fluorinated bixbyite Y2O3(111) surface (3.1 bridging F/nm²), surface Y atom (bonded to 5 O and F, and to O of the adsorbate; 1.2 Å below the adsorbate-free surface's top heavy atom) beside reacted MoO2Cl2 (split into ClMoO2 (on O and Y) and Cl (on Y)), coverage = 0.52/nm2 by r²SCAN ΔSCF on r²SCAN+rVV10 geometries (remark: its lab check passed, but had no case like this; its calibration, in a metal, may not carry over; other products may be lower; less sure for a transition metal in a compound) -> core-level Y 3d5/2 binding energy (from the vacuum level of the adsorbate-free surface, calibrated to one measured line) 161.64 eV